First-principles data

PET-OMat-S (machine-learned potential) gives InAl3 in I4/mmm (+2% biaxial strain parallel to (001)) an elastic strain energy of 2.711 meV per atom and an average in-plane stress (tensile positive) of 1.164 GPa. GFN1-xTB (tight binding) predicts that Nb3TaS8 in P2/m (-1.5% biaxial strain parallel to (001)) (remark: doubtful: this method may have relaxed the cell to another structure than the given one) has a mean atomic volume of 16.0 Å3/atom. WC predicts that WGeSi in Cmcm (+0.8% uniaxial strain along [100]) has a calculated bandgap of 0.00 eV. PET-MAD-S 1.6 (machine-learned potential) gives MgCdAsCl in P3m1 (remark: doubtful: it includes the strain energy of another functional's geometry) a heat of formation of -0.76 eV/atom.